formula & system & method & isotropic ¹⁷O hyperfine constant A$_{iso}$ [MHz] & uniaxial hyperfine constant b of the oxygen-17 nucleus (A∥ = a + 2b) [MHz] & electric quadrupole interaction constant eQV_zz/h of O-17 [MHz] & net spin within the atom's Voronoi cell [electrons] \\
\hline
monoclinic hafnium dioxide & W incorporated on the Hf sublattice paired with an O vacancy, charge +2, spin 1, on the O site with 3 Hf at a mean 2.08 Å, about C1 symmetry, nucleus: O with 1 W at 2.02 Å and 3 Hf at 2.17 to 2.39 Å, 2.02 Å from the atom with the most spin & PBEsol on HSE06 geometries & -1.14 & -3.57 & -2.25 & 0.098 \\